First-principles data

DFT-r2SCAN run on intermetallic Ta6CrPt (I4/mmm) finished: mean Bader atomic volume of tantalum = 16.5 Å3, mean Bader atomic volume of chromium = 13.8 Å3, mean Bader atomic volume of platinum = 21.9 Å3
DFT-r2SCAN run on LiCmOSe (P4/nmm) finished: mean Bader atomic volume of lithium = 3.5 Å3, Bader basin volume averaged over Cm sites = 18.6 Å3, mean Bader atomic volume of oxygen = 12.2 Å3, mean Bader atomic volume of selenium = 36.7 Å3
DFT-r2SCAN run on Zr2Se3 (Cc) finished: mean Bader atomic volume of zirconium = 14.2 Å3, mean Bader atomic volume of selenium = 29.5 Å3
DFT-r2SCAN run on intermetallic Mg2Zr3Rh3 (P63/mcm) finished: mean Bader atomic volume of magnesium = 5.6 Å3, mean Bader atomic volume of zirconium = 16.3 Å3, mean Bader atomic volume of rhodium = 28.2 Å3
DFT-r2SCAN run on intermetallic BaLaPd2Zn2 (P-3m1) finished: mean Bader atomic volume of barium = 29.0 Å3, mean Bader atomic volume of lanthanum = 22.0 Å3, mean Bader atomic volume of palladium = 27.8 Å3, mean Bader atomic volume of zinc = 20.5 Å3
r2SCAN+rVV10 run on Ag2NbF8 (C2/m) finished: mean Bader atomic volume of silver = 16.9 Å3, mean Bader atomic volume of niobium = 8.4 Å3, mean Bader atomic volume of fluorine = 14.3 Å3
DFT-r2SCAN run on intermetallic Mg4AgAu (C2/m) finished: mean Bader atomic volume of magnesium = 7.7 Å3, mean Bader atomic volume of silver = 40.3 Å3, mean Bader atomic volume of gold = 42.6 Å3
r2SCAN+U run on YNiO3 (yttrium nickelate) (P63cm) finished: mean Bader atomic volume of yttrium = 11.8 Å3, mean Bader atomic volume of nickel = 9.5 Å3, mean Bader atomic volume of oxygen = 13.1 Å3
DFT-r2SCAN run on intermetallic Hf2NbRh (P4/mmm) finished: mean Bader atomic volume of hafnium = 15.4 Å3, mean Bader atomic volume of niobium = 21.3 Å3, mean Bader atomic volume of rhodium = 21.9 Å3
r2SCAN+U run on K3Cu2ZnF9 (potassium copper zinc fluoride) (C2) finished: mean Bader atomic volume of potassium = 17.6 Å3, mean Bader atomic volume of copper = 8.6 Å3, mean Bader atomic volume of zinc = 8.3 Å3, mean Bader atomic volume of fluorine = 13.4 Å3
r2SCAN+rVV10 run on Ba2PdZn (R3m) finished: mean Bader atomic volume of barium = 46.9 Å3, mean Bader atomic volume of palladium = 31.2 Å3, mean Bader atomic volume of zinc = 23.3 Å3
DFT-r2SCAN run on Sr5InSi2 (strontium indium silicide) (I4/mcm) finished: mean Bader atomic volume of strontium = 24.3 Å3, mean Bader atomic volume of indium = 73.5 Å3, mean Bader atomic volume of silicon = 42.0 Å3
r2SCAN+rVV10 run on Au2SeCl6 (C2/c) finished: mean Bader atomic volume of gold = 26.0 Å3, mean Bader atomic volume of selenium = 14.0 Å3, mean Bader atomic volume of chlorine = 27.8 Å3
r2SCAN+rVV10 run on Cs3KCdCl6 (cesium potassium cadmium chloride) (R-3c) finished: mean Bader atomic volume of cesium = 37.4 Å3, mean Bader atomic volume of potassium = 20.8 Å3, mean Bader atomic volume of cadmium = 15.9 Å3, mean Bader atomic volume of chlorine = 33.9 Å3
r2SCAN+rVV10 run on TlGeON (Pca21) finished: mean Bader atomic volume of thallium = 27.4 Å3, mean Bader atomic volume of germanium = 8.4 Å3, mean Bader atomic volume of oxygen = 15.2 Å3, mean Bader atomic volume of nitrogen = 14.1 Å3
r2SCAN+rVV10 run on CsKBeBr4 (cesium potassium beryllium bromide) (P21/m) finished: mean Bader atomic volume of cesium = 38.7 Å3, mean Bader atomic volume of potassium = 21.2 Å3, mean Bader atomic volume of beryllium = 2.1 Å3, mean Bader atomic volume of bromine = 40.1 Å3
r2SCAN+rVV10 run on Hg2CdF8 (mercury cadmium fluoride) (P-1) finished: mean Bader atomic volume of mercury = 16.0 Å3, mean Bader atomic volume of cadmium = 13.9 Å3, mean Bader atomic volume of fluorine = 14.1 Å3
DFT-r2SCAN run on intermetallic La11Mg9Ag4 (Cmmm) finished: mean Bader atomic volume of lanthanum = 30.4 Å3, mean Bader atomic volume of magnesium = 26.3 Å3, mean Bader atomic volume of silver = 35.8 Å3
DFT-r2SCAN run on SrRuO3 (SRO) (P63mc) finished: mean Bader atomic volume of strontium = 17.6 Å3, mean Bader atomic volume of ruthenium = 10.6 Å3, mean Bader atomic volume of oxygen = 13.4 Å3
r2SCAN+rVV10 run on RbHgInCl4 (rubidium mercury indium chloride) (P21/m) finished: mean Bader atomic volume of rubidium = 29.2 Å3, mean Bader atomic volume of mercury = 39.4 Å3, mean Bader atomic volume of indium = 16.9 Å3, mean Bader atomic volume of chlorine = 33.5 Å3
DFT-r2SCAN run on intermetallic MnAu4Bi (P4/mmm) finished: mean Bader atomic volume of manganese = 11.2 Å3, mean Bader atomic volume of gold = 20.5 Å3, mean Bader atomic volume of bismuth = 22.6 Å3
DFT-r2SCAN run on Rb2Sr2UO6 (rubidium strontium uranium oxide) (C2/m) finished: mean Bader atomic volume of rubidium = 26.8 Å3, mean Bader atomic volume of strontium = 17.6 Å3, mean Bader atomic volume of uranium = 14.5 Å3, mean Bader atomic volume of oxygen = 17.9 Å3
DFT-r2SCAN run on intermetallic Sr3Cu4Ga2 (C2/m) finished: mean Bader atomic volume of strontium = 21.2 Å3, mean Bader atomic volume of copper = 21.0 Å3, mean Bader atomic volume of gallium = 25.8 Å3
DFT-r2SCAN run on L12 FePd3 (Pm-3m) finished: mean Bader atomic volume of iron = 10.8 Å3, mean Bader atomic volume of palladium = 15.6 Å3
DFT-r2SCAN run on Nb2VAuN (P4/mmm) finished: mean Bader atomic volume of niobium = 13.8 Å3, mean Bader atomic volume of vanadium = 11.0 Å3, mean Bader atomic volume of gold = 24.0 Å3, mean Bader atomic volume of nitrogen = 9.8 Å3
r2SCAN+rVV10 run on Ba4La3YTe8 (R-3m) finished: mean Bader atomic volume of barium = 29.3 Å3, mean Bader atomic volume of lanthanum = 25.0 Å3, mean Bader atomic volume of yttrium = 18.2 Å3, mean Bader atomic volume of tellurium = 47.6 Å3
DFT-r2SCAN run on intermetallic La2Zn3Ga5 (P-4m2) finished: mean Bader atomic volume of lanthanum = 23.1 Å3, mean Bader atomic volume of zinc = 17.8 Å3, mean Bader atomic volume of gallium = 19.5 Å3
DFT-r2SCAN run on intermetallic CrNi4Ru (C2/m) finished: mean Bader atomic volume of chromium = 9.6 Å3, mean Bader atomic volume of nickel = 11.0 Å3, mean Bader atomic volume of ruthenium = 14.4 Å3
r2SCAN+rVV10 run on Rb4AuHBr2 (P2/m) finished: mean Bader atomic volume of rubidium = 30.7 Å3, mean Bader atomic volume of gold = 49.9 Å3, mean Bader atomic volume of hydrogen = 28.3 Å3, mean Bader atomic volume of bromine = 48.3 Å3
DFT-r2SCAN run on LaMgAuGe2 (lanthanum magnesium gold germanide) (I-4m2) finished: mean Bader atomic volume of lanthanum = 23.2 Å3, mean Bader atomic volume of magnesium = 6.2 Å3, mean Bader atomic volume of gold = 27.2 Å3, mean Bader atomic volume of germanium = 24.7 Å3
DFT-r2SCAN run on Ti4BBi2 (I4/mcm) finished: mean Bader atomic volume of titanium = 12.0 Å3, mean Bader atomic volume of boron = 13.8 Å3, mean Bader atomic volume of bismuth = 34.0 Å3
r2SCAN+rVV10 run on Cs6InP3 (P21/m) finished: mean Bader atomic volume of cesium = 36.5 Å3, mean Bader atomic volume of indium = 25.7 Å3, mean Bader atomic volume of phosphorus = 41.6 Å3